Calculated properties

ordered W0.5Mo0.5STe (P-6m2) by rev-vdW-DF2 => bulk modulus 51 GPa
ordered In0.75Ga0.25Se0.5S0.5 (P3m1) by PET-OMat-S+D3(BJ) (machine-learned potential) => bulk modulus 29 GPa
Al2NP (R3m) by DFT-PBEsol => bulk modulus 111 GPa
ordered Ga0.5ScAl0.5BN3 (Cm) by PET-OMAD-S (machine-learned potential) => bulk modulus 166 GPa